First-principles data

| formula | space group | case | functional | result |
|---|---|---|---|---|
| orthorhombic Al4HfTiO10 | No. 38 | - | PBEsol | hole mass (harmonic mean over directions) 1.036 m_e; shear modulus (Hill average) 91.87 GPa; Young's modulus (Hill average) 236.6 GPa; highest zone-centre vibration of the computed cell 862.6 cm⁻¹; Poisson's ratio (Hill average) 0.288; longitudinal speed of sound in a polycrystal 7.977 km/s |
| tetragonal TaAgAl | No. 107 | on the lattice of TaPtAl | PBEsol | resistivity at 300 K 26 μΩ cm |
| rhombohedral KY2NbO6 | No. 146 | - | PBEsol | formation energy -3.1 eV/atom |
| trigonal TlCdRhCl6 | No. 149 | - | r2SCAN | volume 29 Å³/atom |